DFT results

crystal; symmetry; theory; magnetic moment per atom [μ_B/atom]
Ba₇W₁₆SbO₄₈; P1, no. 1; r2SCAN+U; 0.2
Hf₂ZrN₄; Cmcm, no. 63; r²SCAN; 0.0
Ag₈Cd₄Sn₃ReSe₁₂S₄; Cm, no. 8; r2SCAN+rVV10; 0.0
Nb3Se2; P-3m1; rev-vdW-DF2; 0.0